DFT results

According to transition-state theory on r2SCAN+rVV10, the ligand transfer F* + BCl3 → Cl* + BFCl2, which hands Cl to a top In atom (originally bonded to 3 O and 3 F) on fluorinated bixbyite In2O3(111), with 3.4 F per nm² (1.78 nm² cell) (remark: this method missed its lab check on barriers; a higher saddle may lie on the way; a lower path may exist; the barrier may be largely the molecule's release from another site) has a log10 of the surface reaction rate constant in s⁻¹ at 150 °C, from the adsorbed state of -4.1, a log10 of the surface reaction rate constant in s⁻¹ at 250 °C, from the adsorbed state of -0.8 and a log10 of the surface reaction rate constant in s⁻¹ at 350 °C, from the adsorbed state of 1.5.

At the transition-state theory on RPBE//r2SCAN+rVV10 level, the reaction O-SiH2(NEt2)* → O-SiH2(NHEt)* + CH2=CH2 (alkene elimination; following O-H* + SiH2(NEt2)2 → O-SiH2(NEt2)* + HNEt2; the grafted Si is bonded to one O of the surface) on amorphous SiO₂ surface bearing 4.1 OH groups per nm² (1.45 nm² cell) (remark: not checked against measurements; one patch of a glass that a learned potential made) shows a log10 of the rate constant in s⁻¹ at 100 °C of -8.4, a log10 of the rate constant in s⁻¹ at 200 °C of -3.8, a log10 of the rate constant in s⁻¹ at 300 °C of -0.9 and a log10 of the rate constant in s⁻¹ at 400 °C of 1.2.

At the transition-state theory on RPBE//r2SCAN+rVV10 level, the reaction Cl* + H* → HCl(g) (recombinative desorption) at two top atoms that surface each other across a trough (Si-Cl and Si-H) on otherwise H-covered Si(110) (1.25 nm² cell) (remark: r2SCAN+rVV10 missed its lab check on barriers; the products lie above the transition state) shows a log10 of the rate constant in s⁻¹ at 400 °C of -5.6, a log10 of the rate constant in s⁻¹ at 600 °C of -1.1, a log10 of the rate constant in s⁻¹ at 800 °C of 1.8 and a log10 of the rate constant in s⁻¹ at 1000 °C of 3.7.

At the transition-state theory on r2SCAN+rVV10 level, the reaction WF6 → WF5* + F* (dissociative adsorption) on bare W(110) (1.13 nm² cell) (remark: this method missed its lab check on barriers; a barrierless path may exist) shows a log10 of the surface reaction rate constant in s⁻¹, starting from the adsorbed state, at 100 °C of 11.1, a log10 of the surface reaction rate constant in s⁻¹, starting from the adsorbed state, at 200 °C of 11.3, a log10 of the surface reaction rate constant in s⁻¹, starting from the adsorbed state, at 300 °C of 11.5 and a log10 of the surface reaction rate constant in s⁻¹, starting from the adsorbed state, at 400 °C of 11.6.